| crystal | case | functional | remark | result |
|---|---|---|---|---|
| bare a-InGaZnO4 | band of the Al-O stretch of O bonded to Al and two Zn (one mode per cell) at the reacting site after the step AlMe2* → AlMe* + Me* (earlier: AlMe3 monomer dissociates at its bond to Me), 1.2 nm² surface cell | rev-vdW-DF2 | not checked against measurements; one small patch, and a learned potential made the glass; the product may have lower forms | surface-normal component of the infrared intensity per cell 64 km/mol |
| a-SiO2 with 4.1 surface OH sites per nm² | band of the bend of CH bonded to two C and Ru (mixed with the C-C stretch of CH bonded to two C and Ru; the highest in wavenumber of 3 such; 2 modes per cell) at the reacting site before the step O-H* + O-Ru(EtCp)* → (O)2Ru* + EtCpH (earlier: Ru(EtCp)(dmpd) binds at O-H and loses dmpd as Hdmpd; dmpd = 2,4-dimethylpentadienyl), 1.5 nm² surface cell | GGA-PBEsol | not checked against measurements; one small patch, and a learned potential made the glass; rough, from few k-points | IR intensity per cell summed over both in-plane directions 2.7 km/mol |
| 2×1-reconstructed (100) face of silicon with one hydrogen atom chemisorbed on every dimer atom | band of the symmetric N-C stretch of CH2 bonded to C and N (mixed with the C-C stretch of CH3 bonded to C; rock of CH3 bonded to C; the higher in wavenumber of 2 such; one mode per cell) at the reacting site after the step Si-H* + Hf(NEt2)4 → Si-Hf(NEt2)3* + HNEt2, 1.2 nm² surface cell | GGA-PBEsol | not checked against measurements; the product may have lower forms; rough, from few k-points | IR intensity per cell summed over both in-plane directions 49 km/mol |
| clean Ru(0001) surface | band of the bend of SiH bonded to three Ru (mixed with the antisymmetric stretch of H bonded to Ru and Si; symmetric stretch of H bonded to Ru and Si; the higher in wavenumber of 2 such; one mode per cell) at the reacting site before the step SiH3* → SiH2* + H* (earlier: SiH4 dissociates at its bond to H), 1.0 nm² surface cell | GGA-PBEsol | not checked against measurements; other bonds also changed, which the equation doesn't show | surface-normal component of the infrared intensity per cell 0.0 km/mol |
| β-Si3N4(0001) with 6.0 NH2 and 6.0 NH per nm² | band of the free N-H stretch of hydrogen-bonded NH2 bonded to Hf and Si (the higher in wavenumber of 2 such; one mode per cell) at the reacting site before the step N-H* + N-Hf(NH2)3* → (N)2Hf(NH2)2* + NH3 (earlier: HfCl4 binds at N-H and loses Cl as HCl, then NH3 replaces the grafted group's Cl with NH2, releasing HCl (three times)), 1.5 nm² cell | GGA-PBEsol | not checked against measurements | surface-normal component of the infrared intensity per cell 3.1 km/mol |
| (001) facet of monoclinic HfO2 hydroxylated to 7.6 bridging OH sites per nm² | band of the O-H stretch of OH bonded to two Hf (one mode per cell) at the reacting site after the step O-H* + MoO2Cl2 → O-MoO2Cl* + HCl, 1.1 nm² surface cell | r2SCAN+rVV10 | not checked against measurements; the product may have lower forms | surface-normal component of the infrared intensity per cell 30 km/mol |
| clean Ir(111) surface | band of the antisymmetric C-H stretch of CH3 bonded to N (the 2nd highest in wavenumber of 3 such; 8 modes per cell) at the reacting site after the step Hf(NMe2)4 → Hf(NMe2)3* + NMe2*, 1.0 nm² surface cell | r2SCAN+rVV10 | not checked against measurements; the product may have lower forms | surface-normal component of the infrared intensity per cell 40 km/mol |